First-principles data

1. NiLaO₃(010) slab in C2/c, 8.2 Å film: DFT (PBEsol) specific surface energy 1.21 J/m^2
2. Al₄V₂Y(101) slab in I4/mmm, 8.2 Å film: r2SCAN meta-GGA specific surface energy 1.86 J/m^2
3. TaPt5 in Cmmm, (010) surface, 11.8 Å film: EAM (force field) specific surface energy 1.88 J/m^2
4. Al₃Zn(010) slab in C2/m, 5.6 Å film: DFT-LDA (remark: doubtful: it includes the strain energy of another functional's geometry) specific surface energy 1.05 J/m^2
5. MoRu2 in P63/mmc, (0001) surface, 19.6 Å film: HSEsol (remark: doubtful: it includes the strain energy of another functional's geometry) specific surface energy 2.36 J/m^2
6. Ag₅F₆(010) slab in C2/m, 9.7 Å film: HISS (remark: doubtful: it includes the strain energy of another functional's geometry) specific surface energy 0.53 J/m^2
7. InZnGeAs₃(010) slab in Cm, 4.1 Å film: DFT (PBEsol) specific surface energy 0.49 J/m^2
8. SrNbIr in P4/nmm, (100) surface, 11.3 Å film: r²SCAN+D3(BJ) specific surface energy 1.62 J/m^2
9. InGaTe3 in P21/c, (001) surface, 22.1 Å film: DFT-LDA (remark: doubtful: it includes the strain energy of another functional's geometry) specific surface energy 0.35 J/m^2
10. Hf₃Se(110) slab in Cmcm, 10.1 Å film: vdW-DF-cx (remark: doubtful: it includes the strain energy of another functional's geometry) specific surface energy 2.02 J/m^2
11. Al₄Co₂Ru₃Nb(110) slab in P4mm, 4.2 Å film: r2SCAN meta-GGA (remark: doubtful: the cells may be in different spin or electronic states, so their differences needn't come from the stated change) specific surface energy 2.25 J/m^2
12. Ag₃Zr₂(100) slab in P4/nmm, 7.0 Å film: r²SCAN+D3(BJ)-ATM specific surface energy 1.92 J/m^2